{"formula": "2H-tantalum disulfide", "case": "+1.5% uniaxial strain along [1-100]", "xc": "DFT (LDA)", "density of states within about 0.2 eV of the Fermi energy [states/eV per atom]": 0.807}
{"formula": "Ga3N5Y2", "sg": "Imm2, orthorhombic", "xc": "rev-vdW-DF2", "hole eff. mass (directional harmonic avg.) [mₑ]": 0.806}
{"formula": "Hf2GaN", "sg": "R3m", "case": "at 7.5 GPa", "xc": "SCAN", "density of states within about 0.2 eV of the Fermi energy [states/eV per atom]": 0.312, "average v_F [10⁵ m/s]": 5.643}
{"formula": "CsHNaP", "sg": "P3m1, trigonal", "xc": "PBEsol+D4", "mean atomic volume [Å^3/atom]": 25.6}
{"formula": "GaAl2BP4", "sg": "P3m1", "case": "+1% biaxial strain in the (0001) plane", "xc": "PBEsol on HSE06 bands + spin-orbit coupling", "direction-averaged μ_e at room temperature [cm²/(V s)]": 345.4, "electron mobility at room temperature averaged over directions in the strained plane [cm²/(V s)]": 507.9, "μ_e,⊥(300 K) along the strain-plane normal [cm²/(V s)]": 20.35, "300 K hole mobility μ_p, avg. over crystal directions [cm²/(V s)]": 122.3, "average μ_h in the strain plane at room temperature [cm²/(V s)]": 161.4, "300 K hole mobility in the direction normal to the strained plane [cm²/(V s)]": 44.15}
{"formula": "FeSbV", "sg": "P63/mmc, hexagonal", "xc": "PBEsol+SOC", "density of states within about 0.2 eV of the Fermi energy [states/eV per atom]": 1.396, "largest single-atom μ_orb (magnitude) [Bohr magnetons]": 0.011}
{"formula": "Al5Ni", "sg": "P-3m1, trigonal", "xc": "DFT (r2SCAN)", "lowest zone-center optical phonon frequency (negative if imaginary) [cm^-1]": 87.50}
{"formula": "GeSe4Sn", "sg": "C2, monoclinic", "xc": "vdW-DF2", "remark": "doubtful: it relaxed to a cell whose proportions differ from the given one's by over 8%", "lowest zone-center optical phonon frequency (negative if imaginary) [cm^-1]": 26.07}